Simulation summary

InP(110) with an YSb overlayer by r2SCAN → interfacial energy σ -0.412 J/m^2
fcc Rh(111) on top of rhombohedral KLaO2(0001), lattice match 2 by r2SCAN+rVV10 (remark: this method failed a lab check: work of separation) → separation work 0.485 J/m^2
tetragonal Ba4As2O(001)/hexagonal MoTe2(0001) heterointerface by r2SCAN+rVV10 with HSE06 band edges → valence band offset (Ba4As2O relative to MoTe2) 0.744 eV, conduction band offset (Ba4As2O relative to MoTe2) 0.668 eV
P42/mnm RuO2(110) on Fm-3m TiN(100), fit 2 by r2SCAN+rVV10 → separation work 2.23 J/m^2, smallest cross-interface atomic separation 1.83 Å, work function difference (RuO2 minus TiN) 2.69 eV
monoclinic Lu2SiO5(11-1)/rhombohedral CaGa2As2(10-14) heterointerface by r2SCAN+rVV10 with HSE06 band edges → valence band offset (Lu2SiO5 relative to CaGa2As2) -5.44 eV, conduction band offset (Lu2SiO5 relative to CaGa2As2) 0.671 eV
hexagonal NbB2(10-11) on top of fcc Cu(110) by r2SCAN+rVV10 → separation work 3.01 J/m^2, smallest cross-interface atomic separation 2.00 Å, work function difference (NbB2 minus Cu) -0.111 eV
fcc Au(110) on top of α-Nd2S3(101) by r2SCAN+rVV10 (remark: this method failed a lab check: work of separation) → separation work 1.10 J/m^2
interface of AlSb0.875As0.125 with Ga0.3125Al0.6875Sb grown on Al0.75Ga0.25Sb(001) by HSE06 + spin-orbit coupling → conduction band offset (Ga0.3125Al0.6875Sb relative to AlSb0.875As0.125) 0.0862 eV, valence band offset (AlSb0.875As0.125 relative to Ga0.3125Al0.6875Sb) -0.166 eV, calculated E_g(AlSb0.875As0.125) 1.44 eV, calculated E_g(Ga0.3125Al0.6875Sb) 1.36 eV
orthorhombic Te2SO7(010)/hexagonal BaAgP(10-10) heterointerface by r2SCAN+rVV10 with HSE06 band edges → valence band offset (Te2SO7 relative to BaAgP) -4.56 eV, conduction band offset (Te2SO7 relative to BaAgP) -0.474 eV
Au(111) on ZrO2(210) (polar orthorhombic hafnia structure) by r2SCAN+rVV10 (remark: this method failed a lab check: a work of adhesion's change between two substrates) → ideal work of separation (W_sep) 0.900 J/m^2, work of adhesion W_ad (at most 2γ_metal) 0.898 J/m^2, contact angle θ 105 deg
Ga(010) coating on LaAlO3(11−20) by r2SCAN+rVV10 (remark: this method failed a lab check: a work of adhesion's change between two substrates) → ideal work of separation (W_sep) 1.15 J/m^2, work of adhesion W_ad (at most 2γ_metal) 1.15 J/m^2, contact angle θ 97.4 deg
Au(111) on SnO2(110) (rutile structure) by r2SCAN+rVV10 → equilibrium interfacial distance d_0 1.96 Å
P3121 BaZnO2(01-12) on P63mc InN(11-20) by r2SCAN+rVV10 → separation work 1.61 J/m^2, smallest cross-interface atomic separation 2.06 Å, interfacial dipole shift -0.529 eV
hexagonal Zr3Al3C5(0001) on top of orthorhombic SrZnO2(001) by r2SCAN+rVV10 → smallest cross-interface atomic separation 1.78 Å, interfacial dipole shift -0.601 eV
fcc Au(111) on top of orthorhombic LaInO3(110) by r2SCAN+rVV10 → smallest cross-interface atomic separation 2.20 Å, interfacial dipole shift 1.42 eV
interface of Ga0.9375In0.0625Sb with Ga0.5625Al0.4375Sb grown on AlSb(001) by HSE06 + spin-orbit coupling → conduction band offset (Ga0.5625Al0.4375Sb relative to Ga0.9375In0.0625Sb) 0.448 eV, valence band offset (Ga0.9375In0.0625Sb relative to Ga0.5625Al0.4375Sb) 0.211 eV, calculated E_g(Ga0.9375In0.0625Sb) 0.420 eV, calculated E_g(Ga0.5625Al0.4375Sb) 1.08 eV
cubic CdSe(110) on top of rhombohedral RbTbSe2(10-14) by r2SCAN+rVV10 → separation work 0.542 J/m^2, smallest cross-interface atomic separation 2.71 Å, interfacial dipole shift 1.29 eV
In0.25Al0.75P/In0.75Al0.25P on GaAs(001) by HSE06 + spin-orbit coupling → conduction band offset (In0.75Al0.25P relative to In0.25Al0.75P) 0.242 eV, valence band offset (In0.25Al0.75P relative to In0.75Al0.25P) -0.288 eV, calculated E_g(In0.25Al0.75P) 2.05 eV, calculated E_g(In0.75Al0.25P) 2.00 eV
post-perovskite CaPtO3(110) on top of half-Heusler VFeSb(110) by r2SCAN+rVV10 → separation work 3.75 J/m^2, smallest cross-interface atomic separation 1.72 Å, interfacial dipole shift 0.397 eV
film of orthorhombic NiSi(111) on monoclinic Mg3P2O8(011) by r2SCAN+rVV10 with HSE06 band edges (remark: this method failed a lab check: a barrier's change between two metals on one substrate) → Schottky barrier Φ_n 2.83 eV, Schottky barrier Φ_p 4.41 eV
film of perovskite Ti3AlN(100) on orthorhombic Mg2SiO4(101) by r2SCAN+rVV10 with HSE06 band edges (remark: this method failed a lab check: a barrier's change between two metals on one substrate) → Schottky barrier Φ_n 2.28 eV, Schottky barrier Φ_p 4.50 eV
interface of Ge with Ge0.8125Si0.1875 grown on Ge0.90625Sn0.09375(001) by HSE06 + spin-orbit coupling → conduction band offset (Ge0.8125Si0.1875 relative to Ge) -0.0134 eV, valence band offset (Ge relative to Ge0.8125Si0.1875) 0.0980 eV, calculated E_g(Ge) 0.506 eV, calculated E_g(Ge0.8125Si0.1875) 0.590 eV
Fe(110) on Y2SiO5(001) (X2 oxyorthosilicate structure) by r2SCAN+rVV10 (remark: this method failed a lab check: a work of adhesion's change between two substrates) → ideal work of separation (W_sep) 1.36 J/m^2, work of adhesion W_ad (at most 2γ_metal) 1.36 J/m^2, contact angle θ 122 deg
film of cubic ZrRu(110) on cubic RuSi(110) by r2SCAN+rVV10 with HSE06 band edges (remark: this method failed a lab check: a barrier's change between two metals on one substrate) → Schottky barrier Φ_n 0.425 eV, Schottky barrier Φ_p 0.271 eV
interface of MgS with Mg0.3125Zn0.6875Se grown on GaAs(001) by HSE06 + spin-orbit coupling → conduction band offset (Mg0.3125Zn0.6875Se relative to MgS) -0.508 eV, valence band offset (MgS relative to Mg0.3125Zn0.6875Se) -1.44 eV, calculated E_g(MgS) 4.53 eV, calculated E_g(Mg0.3125Zn0.6875Se) 2.59 eV
tetragonal CuAlSe2(110)/tetragonal CuAlS2(101) heterointerface by r2SCAN+rVV10 with HSE06 band edges → valence band offset (CuAlSe2 relative to CuAlS2) 0.0314 eV, conduction band offset (CuAlSe2 relative to CuAlS2) -0.794 eV
tetragonal MnAl(201) on top of α-Ti3AlC2(0001) by r2SCAN+rVV10 → smallest cross-interface atomic separation 2.61 Å
α-Al(100) on top of pyrite-type RuTe2(100) by r2SCAN+rVV10 → smallest cross-interface atomic separation 2.57 Å, interfacial dipole shift -0.00998 eV
Pt(111) on LaAlO3(11−20) (rhombohedral perovskite structure) by r2SCAN+rVV10 → equilibrium interfacial distance d_0 1.98 Å
orthorhombic CoB(210) on top of tetragonal Sn(100) by r2SCAN+rVV10 → separation work 1.94 J/m^2, smallest cross-interface atomic separation 2.40 Å, work function difference (CoB minus Sn) 1.36 eV
tetragonal MoO2(100) on top of β′-TaRu(101) by r2SCAN+rVV10 → separation work 2.62 J/m^2, smallest cross-interface atomic separation 1.89 Å, work function difference (MoO2 minus TaRu) 0.826 eV
ScW/Al2O3 stack by r2SCAN (remark: a learned potential made the glass; this method failed a lab check: effective work function on HfO₂) → effective work function 3.41 eV